Computed values

Pt₃S₂TeSe₃, two-dimensional crystal; r2SCAN meta-GGA; alloy formation energy referenced to the corresponding Pt₃S₂Se₄ and Pt₃S₂Te₄ sheets: 6.168 meV/atom